Calculated properties

According to AM05, a (010)-oriented surface of orthorhombic Mo₃Nb₂Ti (Amm2) (film 4.6 angstroms in thickness) has a workfunction of 4.07 eV.